Within transition-state theory on rev-vdW-DF2//r²SCAN+rVV10, the reaction H2 → H* + H* (opening one of the surface's Si-Si bonds) on H-terminated Si(100)-(2×1), one H per surface dimer atom (1.18 nm² cell, gas at 10 Pa) (remark: r2SCAN+rVV10 missed its lab check on barriers) is found to have an E$_a$(from adsorbed state, 250 °C) in the Arrhenius rate law of 2.42 eV, a common logarithm of the forward reaction rate coefficient (per second, from the adsorbed state) at 250 °C of -12.7, a log10(k$_{rev}$/s⁻¹) at 250 °C of -11.3 and a log10 γ (γ = reaction probability per collision) at 250 °C of -25.5. Within HSE06-D3(BJ)//r²SCAN+rVV10, the reaction [C2H3O2]* + Ru(EtCp)2 → EtCp* + [C2H3O2]Ru(EtCp) (Ru(EtCp)2 = bis(ethylcyclopentadienyl)ruthenium) at a full inhibitor layer of acetic acid (bound by AcOH + OH* → C2H3O2* + H2O; 3.4 per nm²) on a-WO$_3$ surface (4.1 OH nm⁻²) representing the native oxide of tungsten (1.46 nm² cell) (remark: not checked against measurements; its electronic state is in doubt; one patch of a glass that a learned potential made) is found to have a reaction energy from the separated reactants to the separated products of 3.22 eV.